1. chromium(III) oxychloride, ultrathin sheet, isotropic in-plane strain of +1.6%: PBEsol magnetic moment 1.00 Bohr magnetons per atom
2. SiWO5 [I4mm], under 6 GPa pressure: vdW-DF2 V/N 14.9 Å3/atom
3. beta-Si3N4 [P63/m], started as P63: PBEsol computed lowest direct band-gap energy E_dir 4.379 eV; vs experiment: Si3N4 (γ, spinel, Fd-3m): band gap = 5.05 eV
4. ordered SnS0.5Se0.5 [P4/mmm], +1.6% [100] uniaxial strain, lateral dimensions fixed: SevenNet-0 (machine-learned potential) (remark: without LO-TO splitting) highest-frequency Γ mode without LO–TO splitting 71 1/cm
5. NiCo2Ge [Fm-3m]: MACE-MPA-0 (machine-learned potential) (remark: without LO-TO splitting) highest-frequency Γ mode without LO–TO splitting 214 1/cm
6. Co5PdNi [Cm], +2% biaxial strain in the (001) plane: BLYP magnetic moment 1.35 Bohr magnetons per atom
7. ordered Ta0.75Nb0.25Co2 [R3m], ferromagnetic: PBE (remark: doubtful: it includes the strain energy of another functional's geometry) enthalpy of formation -0.19 eV/atom
8. TaNb2MoCo8 [R3m], +2% biaxial strain in the (0001) plane, other dimensions held: PBEsol mean nearest-neighbour (NN) spacing 2.458 angstrom, shortest bond length from Nb to its first coordination sphere 2.658 angstrom, longest Nb–X distance (X = first-shell neighbor) 2.994 angstrom
9. Sn2CSi5 [Cmm2]: PBE0 (remark: doubtful: the k-points may have missed a band edge, or a crossing of bands) computed lowest direct band-gap energy E_dir 0.412 eV
10. Cd2ZnS3 [I-4m2], +1% uniaxial strain along [100]: MACE-MPA-0 (machine-learned potential) energy relative to the unstrained structure 0.424 meV per atom, uniaxial stress (+ tensile, − compressive) 0.559 GPa
11. Co12TaTi3 [R-3m], -1.2% equibiaxial strain in (0001): LDA cell parameter a 4.898 angstrom, unit-cell edge length c 24.42 angstrom, density 10.13 g/cm3, mean nearest-neighbour (NN) spacing 2.443 angstrom, shortest bond length from Ti to its first coordination sphere 2.449 angstrom, longest Ti–X distance (X = first-shell neighbor) 2.481 angstrom
12. Ni6MgAlC2 [P4/mmm], at 10 GPa: r2SCAN computed electronic band gap 0.00 eV